Compound	Case	Theory	Remark	Result
Ru (0001), bare	reaction Mo(PhEt)2 → C16H19Mo* + H* (by C-H scission; Mo(PhEt)2 = bis(ethylbenzene)molybdenum), surface cell area 1.01 nm²	optB88-vdW//r2SCAN+rVV10	not checked against measurements; a structure isn't fully relaxed	ΔE_rxn (separated reactants → adsorbed products, surface annealed) -3.25 eV
a free-standing (001) film of 3 cation layers cut from tetragonal (P42/nmc) ZrO2	indexed on a 3.6 × 3.6 × 5.2 Å cell, bare	r2SCAN+rVV10	the same calculation in HSE06 missed its lab check; the k-mesh can miss a band edge	IE from the bulk valence band edge (two-face mean) 7.89 eV